Crystal, Symmetry, Case, Theory, Remark, Result
In₇GaPAs₇, P1, "Sb substitutional on As (SbAs) (site 5 of 7), 1 in 14", hybrid DFT (HSE06), -, theoretical widest band gap in the vicinity of the Fermi level 0.560 eV; theoretical occupied-unoccupied gap 0.560 eV
AuCuSn2, P-3m1, "(10-10) surface, 11.0 Å film", DFT-PBEsol, -, electron work function 4.4 eV
BeZn3Se4, P-43m, "Cl substituting for Se, 1 in 16", DFT (r2SCAN), -, theoretical widest band gap in the vicinity of the Fermi level 1.802 eV; theoretical occupied-unoccupied gap 0.000 eV
La2HfRh4Ge3, P-4m2, "neutral Hf-on-Rh antisite (site 2 of 3), 30-atom cell", DFT (r2SCAN), -, density of electronic states g(E) within roughly 0.4 eV on either side of the Fermi level 0.607 states/eV per atom
Fe₂Co₂Ni (11-20) surface, R3m, 3.7 Å film, DFT (r2SCAN), -, theoretical bandgap 0.0 eV
ScAg₂CoF₇, Imma, "Cl substitutional on F (ClF) (next to 1 Sc), 1 in 28", DFT-PBEsol, not the ground state, total spin magnetic moment of the cell 12 Bohr magnetons; maximum atom-resolved spin moment 2.614 Bohr magnetons
RbC₂N₂I₃, Pmmn, "neutral vacancy on the N sublattice (VN), 32-atom cell", DFT-PBEsol, "doubtful: differences from other cells or methods may come from unequal k-meshes, smearings or other settings", maximum atom-resolved spin moment 0.586 Bohr magnetons
LiTaRuSi (110) surface, F-43m, 6.4 Å film, hybrid DFT (HSE06), doubtful, electron work function 3.5 eV